Computed values

When SnPt3S8 (P2/m) is calculated with rVV10, the mh* (harmonic average over directions) is 0.695 m_0, the Voigt–Reuss–Hill shear modulus is 29.31 GPa, the polycrystalline Young's modulus (Hill) is 72.79 GPa and the νH is 0.242.
When a (100)-oriented surface of BaPtGa3 (I4mm) (film thickness 11.2 Å) is calculated with DFT (r2SCAN), the work function φ is 3.52 eV.
When neutral interstitial Bi (Bi_i) in Ru2BiO6 (P-31m) (27-atom host supercell) is calculated with HISS, the near-Fermi-level density of states (DOS, window half-width ≈ 0.4 eV) is 0.190 states/eV per atom.
When a Sn-for-Te substitution (SnTe) in wurtzite CdTe (P6_3mc) (site fraction 1/18) is calculated with DFT (PBEsol) (remark: doubtful), the net spin magnetic moment per cell is 0.249 μB and the maximum spin magnetic moment on a single atom is 0.048 μB.
We ran DFT (r2SCAN) on a (11-20)-oriented surface of BaGaAl (P-6m2) (film thickness 13.3 Å) and found that its average nearest-neighbor distance is 2.850 Å, its vertical distance between the film's topmost and bottommost nuclei is 11.40 Å and its shortest nearest-neighbor distance is 2.458 Å.
When Ca2Pd2Cu (Fdd2) is calculated with DFT (PBEsol), the volume is 20.1 Å3/atom.
When Ni3Ga2Al (P-3m1) is calculated with r2SCAN+SOC, the near-Fermi-level density of states (DOS, window half-width ≈ 0.4 eV) is 0.433 states/eV per atom.
When Y3PdAg2 (P4/mmm) is calculated with DFT (PBEsol), the near-Fermi-level density of states (DOS, window half-width ≈ 0.4 eV) is 0.768 states/eV per atom.